DFT results

[r2SCAN+rVV10] α-MoGe2(100) grown on tetragonal BPO4(100): shortest interatomic distance across the interface = 2.89 Å, interface dipole Δ = 0.169 eV
[r2SCAN+rVV10] cubic LaB6(111) grown on trigonal InSiTe3(0001): shortest interatomic distance across the interface = 3.15 Å, interface dipole Δ = -0.954 eV